First-principles data

gaseous SiH2(NMe2), name: (dimethylamido)dihydridosilicon / binary-encounter-Bethe (BEB) theory on Hartree-Fock orbitals with an ωB97M-V threshold (remark: not checked against measurements) / electron-impact ionization rate coefficient (Maxwellian electrons, kT = 2 eV) 6.9e-16 m³/s / electron-impact ionization rate coefficient (Maxwellian electrons, kT = 3 eV) 3.7e-15 m³/s / electron-impact ionization rate coefficient (Maxwellian electrons, kT = 5 eV) 1.9e-14 m³/s / electron-impact ionization rate coefficient (Maxwellian electrons, kT = 10 eV) 8.7e-14 m³/s
unsupported (100) nanosheet of 8 cation layers taken from cubic rock-salt MgO (Fm-3m), 2×2 cell, with 2 H2O taken up on each face per 35 Å² cell / r2SCAN on r2SCAN+rVV10 geometries (remark: the same calculation in r2SCAN+rVV10 missed its lab check) / surface energy (mean of both faces, relative to the crystal and free H2O at 0 K) 0.5 J/m2 / energy change from the bare film (per H2O taken up, negative if favorable) -0.707 eV